DFT results

When the reaction SiH4* + F* → SiH3* + HF* on HfSi(210) is calculated with non-spin-polarized r2SCAN+rVV10//rev-vdW-DF2 (remark: the same calculation in rev-vdW-DF2 missed its lab check; these minima needn't be the lowest), the ΔE‡_fwd relative to the local minimum adjoining the TS on the reactant side is 1.830 eV and the reverse activation barrier from the local minimum immediately after the transition state is 0.115 eV.